Crystal  Space group  Functional  Result
hexagonal TlCl  P6₃/mmc  r2SCAN+rVV10, harmonic  lowest zone-center optical phonon frequency from r2SCAN (imaginary modes shown as negative) 39 cm⁻¹; maximum Γ-point phonon frequency ω_max (r²SCAN, no non-analytic term correction) 178 cm⁻¹; min. cell-doubling phonon freq. (r2SCAN, imaginary as negative) -12 cm⁻¹; largest-magnitude imaginary frequency in the r2SCAN phonon spectrum (shown as negative, 0 if none) -12 cm⁻¹; ω_max (r2SCAN) 185 cm⁻¹
orthorhombic PSF₃  Pnma  r2SCAN+D4, harmonic  lowest zone-center optical phonon frequency from r2SCAN (imaginary modes shown as negative) 5 cm⁻¹; maximum Γ-point phonon frequency ω_max (r²SCAN, no non-analytic term correction) 1011 cm⁻¹; min. cell-doubling phonon freq. (r2SCAN, imaginary as negative) 5 cm⁻¹; largest-magnitude imaginary frequency in the r2SCAN phonon spectrum (shown as negative, 0 if none) 0 cm⁻¹; ω_max (r2SCAN) 1020 cm⁻¹; mean phonon wavenumber at the r²SCAN level 374 cm⁻¹